DFT results

Q: What does r2SCAN+rVV10 give for LiGeBr3 (R3c, No. 161)?
A: The hole effective mass in the heaviest direction is 0.82 m0, the splitting between the top two valence bands at the VBM is 0.86 eV, the minimum interband spacing to the next-higher band over near-edge electron states is 0.00 eV, the closest approach in energy of the top valence band to the next lower band around the VBM is 0.67 eV, the energy separation between the CBM and the opposite-spin conduction band edge is 0.00 eV and the absolute VBM offset between spin channels is 0.00 eV.

Task: estimate the r2SCAN result for GaGeP (Pmn2_1, No. 31) (remark: or more).
Answer: hole effective mass in the heaviest direction 50 m0

Q: What does r2SCAN give for SrGa2Ge2O8 (P21/c)?
A: The hole effective mass in the heaviest direction is 30.02 m0, the splitting between the top two valence bands at the VBM is 0.09 eV, the minimum interband spacing to the next-higher band over near-edge electron states is 1.73 eV, the closest approach in energy of the top valence band to the next lower band around the VBM is 0.00 eV, the energy separation between the CBM and the opposite-spin conduction band edge is 0.00 eV and the absolute VBM offset between spin channels is 0.00 eV.

Task: estimate the r2SCAN result for TlBiS2 (R3m, No. 160).
Answer: hole effective mass in the heaviest direction 0.32 m0, hole density-of-states effective mass 0.28 m0, splitting between the top two valence bands at the VBM 1.62 eV, closest approach in energy of the top valence band to the next lower band around the VBM 1.51 eV and heaviest directional mass among electrons and holes 0.32 m0

Task: estimate the r2SCAN+rVV10 result for Sr3BiBr3 (Pm-3m, No. 221).
Answer: hole effective mass in the heaviest direction 0.45 m0, splitting between the top two valence bands at the VBM 0.00 eV, minimum interband spacing to the next-higher band over near-edge electron states 0.00 eV, closest approach in energy of the top valence band to the next lower band around the VBM 0.00 eV, heaviest directional mass among electrons and holes 0.49 m0 and heavier of the conduction- and valence-band DOS masses 1.18 m0

Q: What does r2SCAN give for CaGeO3 (Imma, No. 74)?
A: The hole effective mass in the heaviest direction is 46.125 m0 and the splitting between the top two valence bands at the VBM is 1.12 eV.

Task: estimate the r2SCAN result for alpha-MnS.
Answer: hole effective mass in the heaviest direction 0.44 m0, splitting between the top two valence bands at the VBM 0.00 eV, minimum interband spacing to the next-higher band over near-edge electron states 0.86 eV and closest approach in energy of the top valence band to the next lower band around the VBM 0.00 eV

Q: What does r2SCAN+rVV10 give for vacancy-ordered double perovskite Rb2ZrCl6 (Fm-3m, No. 225)?
A: The hole effective mass in the heaviest direction is 1.98 m0, the splitting between the top two valence bands at the VBM is 0.00 eV, the minimum interband spacing to the next-higher band over near-edge electron states is 0.00 eV, the closest approach in energy of the top valence band to the next lower band around the VBM is 0.00 eV, the mean effective mass m* of the heavier charge carrier is 2.31 m0 and the ⟨m*⟩(heavier carrier)/⟨m*⟩(lighter carrier) is 1.17.